{"compound": "Ga4PdPt3Y2", "space_group": "P-4m2", "system": "neutral platinum monovacancy (4-fold site), calculated in a cell of 30 atoms", "method": "DFT-HSE06", "density of states within about 0.4 eV of the Fermi level [states/eV per atom]": 0.453}
{"compound": "Sn3Cu4AgNi4", "space_group": "Cm", "system": "aluminum atom occupying a tin lattice site (next to 2 Ag, 6 Cu and 4 Ni), 1/9 substitution", "method": "DFT-r2SCAN", "density of states within about 0.4 eV of the Fermi level [states/eV per atom]": 0.472}
{"compound": "Hf4NbN5", "space_group": "I4/m", "system": "neutral N vacancy (next to 5 Hf and 1 Nb), 30-atom cell", "method": "DFT-PBEsol", "density of states within about 0.4 eV of the Fermi level [states/eV per atom]": 0.314}
{"compound": "WTiTaZrC4", "space_group": "Cm", "method": "HISS", "density of states within about 0.4 eV of the Fermi level [states/eV per atom]": 0.263}
{"compound": "SnIn2Ag5", "space_group": "Pmmm", "system": "neutral silver on the tin site, calculated in a cell of 32 atoms", "method": "DFT-r2SCAN", "remark": "doubtful: the k-mesh, or the interpolation on it, may be too coarse", "density of states within about 0.4 eV of the Fermi level [states/eV per atom]": 0.300}
{"compound": "MnFeSi", "space_group": "P-62m", "system": "Al substituting for Fe, 16.7% Al", "method": "OFR2", "density of states within about 0.4 eV of the Fermi level [states/eV per atom]": 0.453, "spin polarisation near the Fermi level [%]": -31.27, "net spin moment of the cell [μB]": 25.34, "largest spin moment on one atom [μB]": 3.003}
{"compound": "ordered MoAs0.5P0.5", "space_group": "P-6m2", "system": "tungsten atom occupying a molybdenum lattice site, 1/18 substitution", "method": "DFT-HSE06", "density of states within about 0.4 eV of the Fermi level [states/eV per atom]": 0.348}
{"compound": "Al3Ga4InLa2", "space_group": "P-4m2", "system": "zinc atom occupying a gallium lattice site (site 1 of 3), 1/12 substitution", "method": "mBEEF", "density of states within about 0.4 eV of the Fermi level [states/eV per atom]": 0.419}